Simulation summary

Task: estimate the r2SCAN+rVV10 result for the reaction Si-CH3 + HF → Si-F + CH4 of one molecule with one Si-CH3 bond in Si27C18O45H54 model of organosilicate glass (SiCOH) with a methyl-to-silicon ratio of 2:3 (at one 1.84 Å bond picked as typical, with the attacked Si bonded to 3 O and 1 C, and the leaving C to 3 H and 1 Si at angles of 110°, 111° and 111° to the bond, in the product) (remark: the glass is a bond-switching model).
Answer: distance from the attacked Si to the molecule's F 1.59 Å

Q: What does r2SCAN+rVV10 give for the reaction Si-CH3 + HF → Si-F + CH4 of one molecule with one Si-CH3 bond in hydrogenated amorphous silicon carbide (a-SiC:H, 42 at.% H, Si40C44H60 cell) (at one 1.89 Å bond picked for a low product, with the attacked Si bonded to 4 C, and the leaving C to 3 H and 1 Si at angles of 104°, 109° and 122° to the bond, in the product) (remark: the glass is a bond-switching model)?
A: The distance from the attacked Si to the molecule's F is 1.63 Å.

Q: What does r2SCAN+rVV10 give for the reaction Si-H + HF → Si-F + H2 of one molecule with one Si-H bond in Si44N62H26 supercell representing amorphous SiN:H with 20 at% H (at one 1.47 Å bond picked as typical, with the attacked Si bonded to H at 1.47, N at 1.72, N at 1.75 and N at 1.85 Å, and the leaving H to 1 Si, in the product) (remark: the glass is a bond-switching model)?
A: The distance from the attacked Si to the molecule's F is 1.59 Å.

Q: What does r2SCAN+rVV10 give for the reaction Si-CH3 + HF → Si-F + CH4 of one molecule with one Si-CH3 bond in Si30C10O55H30 supercell representing OSG (SiCOH) with 1 terminal methyl per 3 Si (at one 1.83 Å bond picked as typical, with the attacked Si bonded to 3 O and 1 C, and the leaving C to 3 H and 1 Si at angles of 110°, 111° and 112° to the bond, in the product) (remark: the glass is a bond-switching model)?
A: The distance from the attacked Si to the molecule's F is 1.58 Å.

Task: estimate the r2SCAN+rVV10 result for the reaction Si-CH3 + HF → Si-F + CH4 of one molecule with one Si-CH3 bond in organosilicate glass (SiCOH) with one methyl group to each Si (modelled as Si22C22O33H66) (at one 1.85 Å bond picked for a low product, with the attacked Si bonded to 3 O and 1 C, and the leaving C to 3 H and 1 Si at angles of 110°, 110° and 113° to the bond, in the product) (remark: the glass is a bond-switching model).
Answer: distance from the attacked Si to the molecule's F 1.60 Å

Q: What does r2SCAN+rVV10 give for the reaction Si-OH + HF → Si-F + H2O of one molecule with one Si-OH bond in amorphous SiO2 with one OH group to six Si (modelled as Si36O75H6) (at one 1.62 Å bond picked for a low transition state, with the attacked Si bonded to 4 O, and the leaving O to 1 H and 1 Si at an angle of 122° to the bond, in the product) (remark: the glass is a bond-switching model)?
A: The distance from the attacked Si to the molecule's F is 1.59 Å.

Q: What does r2SCAN+rVV10 give for the reaction Si-H + HF → Si-F + H2 of one molecule with one Si-H bond in hydrogenated silicon-rich silicon nitride (SRN, a-SiN:H, H atomic fraction 13%) represented by Si52N56H16 (at one 1.48 Å bond picked as typical, with the attacked Si bonded to 1 H and 3 N, and the leaving H to 1 Si, in the product) (remark: the glass is a bond-switching model)?
A: The distance from the attacked Si to the molecule's F is 1.60 Å.